According to r2SCAN+U, KLaPuBr6 [P-31c] has a n(K 3p) per atom summed over filled states of 6.0, a DOS-weighted average of E − E_VBM over occupied K 3p states of -15.61 eV, a n(La 5d) per atom summed over filled states of 1.5, a n(La 4f) per atom summed over filled states of 0.2, a DOS-weighted average of E − E_VBM over occupied La 4f states of -4.01 eV and a n(Pu 6d) per atom summed over filled states of 1.2.
According to r²SCAN, Na3TcO4 [P2/c] has a n(Tc 4d) per atom summed over filled states of 4.6, a DOS-weighted average of E − E_VBM over occupied Tc 4d states of -4.59 eV, a n(O 2p) per atom summed over filled states of 5.0 and a DOS-weighted average of E − E_VBM over occupied O 2p states of -3.80 eV.
At the r²SCAN level, Pu2C3-type yttrium sesquicarbide shows a n(Y 4d) per atom summed over filled states of 2.0, a mean energy of the filled yttrium 4d states measured from the Fermi level of -3.35 eV, a n(C 2p) per atom summed over filled states of 3.1 and a mean energy of the filled carbon 2p states measured from the Fermi level of -4.90 eV.
According to r2SCAN+rVV10, Ag2Pt(NH3)4(C2O4)2 [P2_1/c] has a n(O 2p) per atom summed over filled states of 4.6, a DOS-weighted average of E − E_VBM over occupied O 2p states of -5.30 eV, a n(N 2p) per atom summed over filled states of 4.3, a DOS-weighted average of E − E_VBM over occupied N 2p states of -6.59 eV, a n(H 1s) per atom summed over filled states of 0.4 and a DOS-weighted average of E − E_VBM over occupied H 1s states of -8.01 eV.